Computed values

## BaAu2Ge2 (space group #139)
r2SCAN results
net magnetization: 0.0 μB per atom

## ZnS (space group Pnma)
r²SCAN+D4 with the gap of HSE06 results
minimum wavelength for anomalous GVD in a waveguide: 670 nm

## LuVNi2SnGe (space group #115)
HSE06 results
theoretical band gap: 0.0 eV

## KNi2CoO6 (space group #1)
r²SCAN+U results
net magnetization: 0.0 μB per atom

## V2SiO5 (space group #70)
r2SCAN results
G-modulus: 72 GPa
elastic modulus: 193 GPa

## CaLuHf2N4 (space group #74)
r2SCAN results
net magnetization: 0.0 μB per atom

## LiAlTiO4 (space group #74)
r²SCANh results
theoretical band gap: 4.0 eV

## Ba2Sr2NiCrOs2O12 (space group #166), double counting: following, bands: r2scan, kelvin: 600
r²SCAN+DMFT at 600 K results
remark: with mostly assumed scattering
DMFT-calculated S²/ρ in the PM phase at 600 K: 0.9 μW/(cm K²)
electronic thermal conductivity κe in the paramagnetic state at 600 K from DMFT: 6.1 W/m-K

## ScTiCu3 (space group #107)
r2SCAN results
largest atom-resolved magnetic moment: 0.61 μB
μ0M: 0.17 T
magnitude of the spin polarisation of the Fermi-level density of states: 2 %
E(lowest non-FM order) − E(FM): 5 meV per magnetic atom

## MgSb2I2 (space group #164)
r²SCAN+rVV10 results
enthalpy of formation: -0.7 eV atom⁻¹

## Tl2O (space group #166)
r²SCAN+rVV10 results
G-modulus: 14 GPa
elastic modulus: 36 GPa

## MgNbB4 (space group Pmma)
r2SCAN results
mass density: 4.82 g/cm^3
energy relative to the most stable decomposition products: -6 meV per atom
cohesive energy: 6.01 eV atom⁻¹
density of states at the Fermi energy: 0.14 per eV per atom